Computed values

Crystal & System & Method & Remark & Shortest Ti–O bond length, q = +2 [angstrom] & Titanium displacement from the lattice site in the +2 charge state [angstrom] & Shortest Ti–O bond length, q = 0 [angstrom] & Titanium displacement from the lattice site in the 0 charge state [angstrom] & Shortest Ti–O bond length, q = -1 [angstrom] & Titanium displacement from the lattice site in the -1 charge state [angstrom] \\
\hline
zircon (ZrSiO$_{4}$) & Ti substituting for Si & DD-RSH-CAM & this charge state isn't settled & 1.75 & 1.04 & 1.77 & 0.00 & 1.85 & 0.00 \\